First-principles data

GaxIn1−xSb (x = 0.244) (space group F-43m), substitutionally disordered alloy by r²SCAN+rVV10 -> formation energy from the elements -0.19 eV atom⁻¹